| Crystal | Symmetry | System | Functional | Calculated smallest direct gap [eV] | measured |
|---|---|---|---|---|---|
| MgNaAgSnS4 | I-4 | +2.4% uniaxial strain along [001], other dimensions held | HSE06 hybrid DFT | 2.562 | - |
| rutile SnO$_2$ | - | biaxial ε$_∥$ = +3.6%, (110) plane | GLLB-SC | 2.243 | unstrained SnO2 (tetragonal, P42/mnm): band gap 3.6 eV |